Calculated properties

molecular H₂ interstitial defect in a-InGaZnO₄, E_F = E_C, H₂ gas reference by HISS (remark: a learned potential made the glass; not checked against measurements) → standard deviation over sites beside voids of the formation energy (charge 0, where H2 stays whole) 0.09 eV